First-principles data

Crystal & Symmetry & Case & Functional & Remark & Result \\
\hline
RhNaS2 & #166 & - & PET-MAD-S 1.6 (machine-learned potential) & - & incompressibility 72 GPa \\
chalcopyrite zinc silicon nitride & - & +3% (110) biaxial strain & DFT-HSE06 & - & theoretical minimum direct band gap 4.574 eV; strain energy 24.99 meV atom⁻¹; half-trace of the in-plane stress tensor (compression negative) 12.57 GPa \\
NiPdO2 & #166 & +0.5% (0001) biaxial strain & DFT-HSE06 & without LO-TO splitting & highest phonon wavenumber at q = 0 (without LO–TO splitting) 644 cm-1 \\
Zn4Cu2Ag & #139 & in the unit cell of MgCu2Zn4 & DFT-HSE06 & - & theoretical E_gap 0.00 eV \\
HgZnAg8Sr2 & #187 & - & DFT-HSE06 & - & incompressibility 58 GPa \\
PbMn3 & #194 & - & HISS & - & electronic DOS in a window of about ±0.2 eV centered on the Fermi energy 0.497 states/eV per atom; spin polarization near EF -33.48 %; highest spin moment of any atom 4.628 μ_B \\
Ca2Mn2Rh2AsP3 & C2 & - & DFT-r2SCAN & - & mean atomic volume 16.0 Å^3/atom \\
In2Al3As5 & #44 & - & DFT-PBEsol & - & enthalpy of formation -0.33 eV/atom \\